First-principles data

hybrid DFT (HSE06) run on Na6AsBi(11-20) surface (space group #187), 10.5 Å film finished: calculated smallest direct gap = 0.547 eV
PET-MAD-S 1.6 (machine-learned potential) run on Fr2NaAlCl6 (space group #225) finished: Hill shear modulus = 14.38 GPa, Young's modulus (Voigt–Reuss–Hill average) = 36.25 GPa, elastic stiffness coefficient c11 = 43.17 GPa, elastic stiffness coefficient c12 = 16.20 GPa, elastic stiffness coefficient c44 = 15.02 GPa, isotropic Poisson ratio (VRH) = 0.260
rev-vdW-DF2 run on Sn2GeSe6 (space group #12), two-dimensional crystal, 2 layers finished: electron affinity (EA) = 5.8 eV
DFT (PBEsol) run on CaMn2NAs (space group Cmcm), neutral Ca interstitial, 30-atom cell finished: net magnetic moment of the simulation cell (spin only) = 0.004 Bohr magnetons, maximum site-projected spin moment = 1.738 Bohr magnetons
DFT (r2SCAN) run on La3YSn4 (space group #8) finished: atomic volume = 31 Å³ per atom
DFT (r2SCAN) run on Ni7Zn3 (space group C2/m), (100) surface, 12.4 Å film finished: net magnetization = 0.3 μB/atom
DFT (PBEsol) run on Sr6Ru3O14 (space group #143) (remark: not the ground state; doubtful: two programs disagree under PBEsol) finished: average DOS within approximately ±0.4 eV of the Fermi level = 0.365 states/eV per atom, spin polarization near the Fermi level = -29.98 %
r2SCAN+SOC run on YNi4Sn6(100) surface (space group #121), 10.1 Å film finished: workfunction = 4.4 eV
DFT (r2SCAN) run on BaIrGa2(11-20) surface (space group #166), 4.3 Å film finished: workfunction = 2.6 eV
DFT (r2SCAN) run on BaSrAl4 (space group F-43m), neutral Ba vacancy, 24-atom cell finished: average DOS within approximately ±0.4 eV of the Fermi level = 0.506 states/eV per atom
r2SCAN+D3(BJ) run on LaY2ScO6(010) surface (space group #8), 5.6 Å film finished: E_vac − E_VBM = 4.2 eV
DFT (PBEsol) run on RbLiO (space group #62), arsenic replacing oxygen, 1 in 8 finished: net magnetic moment of the simulation cell (spin only) = 1 Bohr magnetons, maximum site-projected spin moment = 0.401 Bohr magnetons
HISS run on TiV (space group P4/nmm), (001) surface, 6.4 Å film finished: calculated electronic band gap = 0.0 eV
r2SCAN+rVV10 run on B11 TiAg (space group P4/nmm), Co substituting for Ag, 1 in 16 (remark: doubtful: it includes the strain energy of another functional's geometry) finished: substitution energy E_sub = 0.9 eV
OFR2 run on ScZr9In2 (space group #123), cadmium replacing indium, 1 in 8 (remark: doubtful: it includes the strain energy of another functional's geometry) finished: substitution energy E_sub = 0.7 eV
optB88-vdW run on NiV2S4 (space group #2), cadmium replacing vanadium, 1 in 10 (remark: doubtful: it includes the strain energy of another functional's geometry) finished: substitution energy E_sub = 3.2 eV
hybrid DFT (HSE06) run on Zr2PdGa(110) surface (space group #123), 8.5 Å film finished: average DOS within approximately ±0.2 eV of the Fermi level = 0.728 states/eV per atom
hybrid DFT (HSE06) run on BaEr2NiO5(100) surface (space group #71), 3.7 Å film finished: net magnetization = 0.9 μB/atom
BEEF-vdW run on Ni3Ti-type TiPt3, indium replacing titanium (site 1 of 2), 1 in 8 (remark: doubtful: it includes the strain energy of another functional's geometry) finished: substitution energy E_sub = 2.2 eV
TASK run on Nb5In(101) surface (space group #123), 9.6 Å film finished: workfunction = 3.1 eV
DFT (r2SCAN) run on ordered In0.5Ga0.5P (space group #156) finished: calculated widest DOS gap near the Fermi level EF = 1.027 eV, calculated energy gap between occupied and unoccupied states = 1.027 eV; vs observed: In0.5Ga0.5P (phase not stated): band gap = 1.8 eV
DFT (r2SCAN) run on K2PbZrTe4 (space group #10), neutral lead antisite on the tellurium site (next to 3 K, 1 Pb and 2 Zr), 32-atom cell finished: average nearest-neighbor outward relaxation at the defect site = 0.075 angstrom, max. displacement of host atoms = 0.295 angstrom
DFT (PBEsol) run on Au2Ag3, slab cut parallel to the (100) plane, about 10 Å thick, with Zn for the outermost Ag finished: workfunction = 4.8 eV
r2SCAN+D3(BJ) run on AlBAs2 (space group R3m), (11-20) surface, 3.7 Å film finished: electron affinity (EA) = 4.3 eV
DFT (r2SCAN) run on Ni3Pd3AgBi (space group #38) finished: atomic volume = 15 Å³ per atom
PET-OMAD-S (machine-learned potential) run on Ti4VGe3(101) surface (space group #140), 11.1 Å film finished: surface energy = 2.0 J/m^2
GAM run on Sc2MoAl3 (space group #166), niobium replacing scandium, 1 in 16 (remark: doubtful: it includes the strain energy of another functional's geometry) finished: substitution energy E_sub = 0.2 eV
hybrid DFT (HSE06) run on β-OsP4(001) surface, 4.7 Å film finished: workfunction = 5.0 eV
DFT (LDA) run on Ag2RuBr6 (space group R-3) finished: net magnetization = 0.2 μB/atom
hybrid DFT (HSE06) run on La4HfTi2O12 (space group #148) finished: calculated electronic band gap = 5.1 eV
SevenNet-0 (machine-learned potential) run on Ag4Zn2SnSiO8 (space group P1) finished: atomic volume = 15 Å³ per atom
WC run on Pb2CdSeTe2 (space group P3m1), (11-20) surface, 6.6 Å film finished: E_vac − E_VBM = 4.8 eV